Simulation summary

We ran PBEsol on Ga2Sc5Sn (No. 69) and found that its density of states within about 0.4 eV of the Fermi level is 1.101 states/eV per atom.